Calculated properties

1. amorphous InGaZnO4 with a surface OH density of 6.9 nm⁻², surface O atom (bonded to In and Zn, and to B of the adsorbate; 0.5 Å below the adsorbate-free surface's top heavy atom) beside the adsorbed product of the step O-H* + O-BCl2* → (O)2BCl* + HCl (earlier: BCl3 binds at O-H and loses Cl as HCl), adsorbate coverage of 0.86 per nm²: r2SCAN+rVV10 (remark: one small patch, and a learned potential made the glass; the surface is metastable, as it has a lower form; the product may have lower forms) internuclear distance of the oxygen-indium bond 2.15 Å, internuclear distance of the oxygen-zinc bond 2.25 Å, interatomic distance of the O-B bond (substrate to adsorbate) 1.35 Å